DFT results

With DFT-r2SCAN, we obtain for Ga1 Hf2 Pt9 (P4/mmm) a field gradient Vzz (Ga) of 0.28 ×10²¹ V/m², a field gradient's asymmetry (Ga) of 0.00, a quadrupole coupling size (Ga) of 1.17 MHz and a highest NQR line (Ga) of 0.587 MHz.